Simulation summary

- interstitial O at the coincidence interface of Al-terminated θ-CuAl2(001) with Ti(0001), one solute atom per 1.08 nm², matched at 3:15 surface cells, rotated by 15°, Ti strained by 0.1% and -3.6%: RPBE (remark: the same calculation in r2SCAN missed its lab check; an idealized interface, with no sites tried inside the Ti; the partner has distorted; the interface was relaxed in a higher electronic state; the fracture surfaces are metastable; the conductor would break within itself first) change in Griffith work of interfacial separation per solute atom (Rice-Wang, negative if embrittling), solute on the titanium fracture surface -1.17 eV
- reactant complex of the gas-phase addition Ta((CH3)3CN)(N(CH3)2)3 + NH3 → Ta((CH3)3CNH)(N(CH3)2)3(NH2), singlet state: ωB97M-V//ωB97X-D3(BJ) (remark: not checked against measurements) 298 K enthalpy referenced to the isolated reactants -28.1 kJ/mol
- the aqueous cleavage of the Si-N bond of Si(OSiH3)2(OH)-NHSiH3 (a cluster model of silicon oxynitride) by water (helped by H3PO4), 3 further explicit waters, etchant at 1 mol/L, associative path: B3LYP-D4/C-PCM (remark: this method missed its lab check; ωB97M-V's Si-N barriers are far below those from measured etch rates) free energy rise between the two structures that determine the ωB97M-V barrier (25 °C) 55.1 kJ/mol
- gas-phase dissociation CF3CH=CHCF3 → CF3CHCH + CF3, parent molecule: (E)-1,1,1,4,4,4-hexafluoro-2-butene: PBE0-D3(BJ)//ωB97X-D3(BJ) (remark: not checked against measurements) bond dissociation energy (BDE) at 0 K 4.49 eV
- ScRu2 (P63/mmc), r2SCAN structure: r2SCAN with spin–orbit coupling ρ₀λ product along a (constant mean free path approximation) 14.3 ×10⁻¹⁶ Ω m², ρλ along the c axis at constant λ 6.85 ×10⁻¹⁶ Ω m², product of bulk resistivity and electron mean free path ρ$_{0λ}$ (constant λ, conductivity averaged over directions) 10.5 ×10⁻¹⁶ Ω m²
- neutral Ca atom interacting with a neutral Rb atom in vacuum, head-on impact, CM-frame energies, lowest electronic state obtained: scalar-relativistic Hartree-Fock (remark: not checked against measurements) closest-approach distance at 1000 eV 0.552 Å, closest-approach distance at 3000 eV 0.3794 Å
- gaseous pyrrolidine: ωB97X-D3(BJ) lowest CH$_2$ Hirshfeld group charge 0.00 e, most positive Hirshfeld charge on a single CH$_2$ group 0.06 e, total Hirshfeld charge of the NH moiety -0.11 e
- antipolar orthorhombic ZrO$_2$ (Pbca) with 3.12 cat.% Al, 3.12 cat.% Gd and charge-compensating oxygen vacancies (1.56% of O sites), zero stress, one Zr$_{30}$AlGdO$_{63}$ special quasirandom structure (SQS): DFT (LDA) (remark: not checked against measurements) total energy difference with respect to the polar Pca2_1 polymorph -14.9 meV per formula unit